DFT-PBE gives neutral Fe on the Lu site in rhombohedral LuFeGaO4 (space group R3m, rhombohedral) (28 atoms/cell) a total spin magnetic moment of the cell of 21.01 μ_B and a maximum spin magnetic moment on a single atom of 3.676 μ_B.
DFT-PBEsol gives tetragonal CaPd2Si2 (space group I4/mmm, tetragonal) an electronic DOS in a window of about ±0.4 eV centered on the Fermi energy of 0.512 states/eV per atom.
DFT-PBE predicts that B substituting for C in a sheet of C (1 in 32) has a cell parameter a of 2.481 Å, a separation of the outermost nuclei along the surface normal of 0.000 Å, an average distance from the dopant site to its 3 nearest neighbors of 1.495 Å and a relative variation of the area per atom of 1.030 %.
DFT (r2SCAN) gives a sheet of TaMoSe4 an electronic DOS in a window of about ±0.4 eV centered on the Fermi energy of 0.496 states/eV per atom.
DFT (r2SCAN) predicts that S at the N position (4-fold site) in monoclinic AlBN2 (space group Pm, monoclinic) (site fraction 1/16) (remark: doubtful) has a total spin magnetic moment of the cell of 0.406 μ_B and a maximum spin magnetic moment on a single atom of 0.016 μ_B.
PBE+D3(BJ) gives a two-dimensional crystal of tetragonal PbF4 (lead(IV) fluoride) (space group I4/mmm, tetragonal) (number of layers: 3) a calculated band gap of 2.11 eV.
DFT-PBE predicts that rhombohedral ordered Ta0.5Nb0.5C(11-20) surface (space group R-3m, rhombohedral) (film 7.8 angstroms in thickness) (remark: doubtful: it includes the strain energy of another functional's geometry) has a γ_surf of 3.32 J/m2.
PET-OMat-S (machine-learned potential) gives a two-dimensional crystal of ZrTaSe4 a mean in-plane stiffness (2D Young's modulus) of 73.27 N/m.